Simulation summary

bixbyite Sc₂O₃, Cᵢ center | HSE06 | distance from the C atom to its nearest neighbour, O (charge +4) 1.27 Å | distance from the C atom to its nearest neighbour, O (charge +2) 1.30 Å | distance from the C atom to its nearest neighbour, O (charge +1) 1.39 Å | distance from the C atom to its nearest neighbour, O (charge 0) 1.46 Å